Q: What does r2SCAN molecular dynamics give for one impact of a neutral 25 eV H atom on clean Si(100)-p(2×2) asymmetric-dimer surface after addition of 13.5 F/nm² (incident along the normal, on a line that passes 0.72 Å from F 1.0 Å above the top and 1.81 Å from Si 0.2 Å below the top, slab at 0 K, depths below the host's highest atom, negative above it) (remark: one trajectory, not a mean)?
A: The kinetic energy of the projectile at t = 0.1 fs is 25.01 eV, the kinetic energy of the projectile at t = 1 fs is 24.98 eV, the kinetic energy of the projectile at t = 2 fs is 24.66 eV, the kinetic energy of the projectile at t = 2.9 fs is 23.70 eV, the kinetic energy of the projectile at t = 3.8 fs is 22.31 eV and the kinetic energy of the projectile at t = 4.8 fs is 23.58 eV.